Computed values

GGA-PBE run on yttrium nickel bismuth antimonide Y2Ni2BiSb (space group R3m), (11-20) face, 4.5 Å film finished: surface energy = 1.07 J/m2
vdW-DF-C09 run on L10 NiPt(110) surface, 7.6 Å film (remark: doubtful: it includes the strain energy of another functional's geometry) finished: surface energy = 2.85 J/m2